Calculated properties

r2SCAN+rVV10 gives a film of cubic Ta(110) on cubic HfIr3(110) a work of separation of 5.89 J/m², a shortest distance across of 2.53 Å and a contact potential of 0.33 eV. r2SCAN+rVV10 predicts that R-3c LaAlO3(10-14) on Pnnm RuSb2(110) has a work of separation of 0.62 J/m², a shortest distance across of 2.10 Å and an interface dipole of -0.74 eV.